First-principles data

cubic (zinc blende) Al$_{0.75}$Sc$_{0.25}$N with 4.17% cation substitution by Hf and 4.17% anion substitution by C, fully relaxed Al$_{34}$Sc$_{12}$Hf$_{2}$C$_{2}$N$_{46}$ supercell, one special quasi-random structure by PBEsol (remark: not checked against measurements) => total energy difference with respect to the wurtzite phase 110.8 meV per formula unit
rutile (titanium dioxide), Pt$_\text{Ti}$, total magnetization (μB): 1 for q = -1, 0 for q = -2 by r2SCAN (remark: the spin is unsure; depends on the cell's size; the host also self-traps holes; such values missed their lab check) => emission FWHM at 0 K for hole capture in charge state -2 0.38 eV
Sb at the coincidence-site-lattice (CSL) interface of Cu(111) and trigonal Ta$_{2}$N(0001) with Ta termination, one solute atom per 0.72 nm², with Ta$_{2}$N strained -1.2% and -1.2% to fit a 13:9 surface-cell match at 13.9° rotation by r2SCAN (remark: this method missed its lab check; an idealized interface, with no sites tried inside the Ta2N; the conductor would break within itself first) => solute-induced change in the work of separation per solute atom in the Rice-Wang model, solute on the Ta$_{2}$N side after fracture (negative = embrittling) -2.57 eV, shift in the work of separation per unit interface area due to segregation, for cleavage leaving the solute on Ta$_{2}$N -0.57 J m⁻²
SiO$_{2}$/4H-SiC (polar faces), C atom (bonded to 1 N at 1.47 Å and 3 Si at 1.87 to 1.90 Å; bonded to the added N; 0.7 Å into the 4H-SiC from the interface at the C face (000-1) of 4H-SiC) at a C dangling bond (backed by three Si) with added NH2 (charge 0; 0.6 Å into the amorphous SiO2 from the interface at the C face (000-1) of 4H-SiC) in a stack by HSE06 (remark: one small model of the interface) => ground-state intrinsic atomic orbital (IAO) charge on the carbon atom -0.66 e
short-circuited W(110)/ZrO$_{2}$(001)/W(110) capacitor with a polar Pca2_1 film, 8 cation planes thick, bcc W strained to fit the film, abrupt single-domain model, polarization counted from cubic fluorite, with 1/2 O added and 1/2 H added for each outermost cation at its top interface, polarized away from the top interface, planes counted from the interface that the polarization points away from by r2SCAN+rVV10 (remark: not checked against measurements) => average Bader charge of the cations in cation plane 7 2.67 e, average Bader charge of the cations in cation plane 8 2.28 e
surface reaction HCHO(ads) → HCO(ads) + H(ads) on Cp-covered Rh(111) (1.9 Cp nm⁻²), lateral cell area: 1.57 nm² by harmonic transition-state theory on rev-vdW-DF2 (remark: this method missed its lab check on clean surfaces' barriers; any barrier to entering the layer is left out) => log10 of the reactive uptake coefficient at 300 °C, excluding site blocking by the layer 0.0
amorphous In-Ga-Zn oxide (In:Ga:Zn = 1:2:1), O atom (bonded to 1 In, 2 Ga and 1 Zn; 3.22 Å from the defect) at an O vacancy holding two H (charge 0; as two H on metals; the missing O was bonded to 2 Ga and 1 Zn; nearest metals Ga at 1.7 Å, Zn at 2.6 Å, Ga at 2.6 Å, Ga at 3.1 Å and Ga at 3.1 Å) by r2SCAN (remark: not checked against measurements; a learned potential made the glass; includes a lasting rearrangement of the glass; with the core hole its sign may differ) => O 1s binding energy shift in the initial-state approximation, relative to the O mean in the pristine film 0.28 eV, initial-state ΔBE(O 1s) vs. the same atom without the defect 0.07 eV
(Al, W)-codoped t-HfO$_{2}$ (P42/nmc) with dopants on 6.25% and 3.12% of cation sites, respectively, fully relaxed Hf$_{29}$Al$_{2}$WO$_{64}$ supercell, one special quasi-random structure by HSE06 (remark: not checked against measurements; the tetragonal cell is distorted, and is tetragonal only on average) => calculated bandgap (counting any defect levels) 4.28 eV
H_i near the Al$_{2}$SiO$_{5}$/GaN(0001) interface, in GaN, 1.8 Å from the Ga-face GaN(0001)/Al$_{2}$SiO$_{5}$ interface (no. 1), bonded to 1 N for q = +1 and 1 Ga for q = -1 by TASK (remark: one site in one model; the H stays a proton, with its electrons on the stack's own atoms; its depth differs with its charge; the same calculation in HSE06 missed its lab check) => effective U for charge state 0 -1.32 eV
amorphous In-Zn oxide (In:Zn = 5:1), In atom (bonded to 6 O at 2.15 to 2.35 Å), defect-free, quenched sample 3 by r2SCAN (remark: such values missed their lab check, which had only other elements; a learned potential made the glass) => C_Q(¹¹⁵In) 106 MHz, quadrupolar asymmetry parameter η$_{Q}$ 0.39
zinc-blende gallium arsenide, I$_\text{As}$, charge state +2 by PBEsol (partly with r2SCAN force constants) + T-matrix (remark: not checked against measurements; the defect's scattering is probably a little low; a charged defect's resonance can depend on the cell's size) => first (lowest) phonon-scattering resonance frequency, from phase shifts, whether sharp or broad 3.4 THz
the reaction SiH3Cl* → SiH3* + Cl* on Si-terminated tetragonal WSi2(112) precovered with 14.5 Si per nm², 1.24 nm² cell by rev-vdW-DF2 (remark: this method missed its lab check on clean surfaces' barriers; the surface itself rearranges; the layer rearranges into a lower form than its reference; an adsorbed state may be short-lived; the search may have missed a lower arrangement of the layer) => activation energy (E$_{a}$) relative to the adsorbed reactant state 0.55 eV